α-AlF₃(011̄2) with an added AlF₃ monomer, ligand transfer F* + AlCl(CH3)2 → CH3* + AlFCl(CH3), which hands CH3 to the added Al atom (originally bonded to 5 F), 1.92 nm² cell by HSE06-D3(BJ)//r2SCAN+rVV10 (remark: not checked against measurements) → lowest bound-state energy found, referenced to the separated reactants -2.94 eV, E(separated products) − E(most strongly bound state found) 2.77 eV
amorphous Ga-Zn oxide (Ga:Zn = 2:1), Zn atom (with a share of the trapped electrons; neighbours O at 1.99, 2.00 and 2.06 Å; nearest metal Ga at 2.56 Å; 4.32 Å from the defect) at interstitial H (charge -1; as a hydroxyl; nearest metals Ga at 2.4 Å, Ga at 2.4 Å, Ga at 2.7 Å, Zn at 2.8 Å and Ga at 3.1 Å) by LAK ΔSCF on r2SCAN geometries (remark: not checked against measurements; a learned potential made the glass; metals trap two of the electrons; includes a lasting rearrangement of the glass; without the cell's charged background, about 0.2 eV higher per unit of positive charge) → Zn 2p BE shift vs. mean Zn BE of the defect-free film -0.38 eV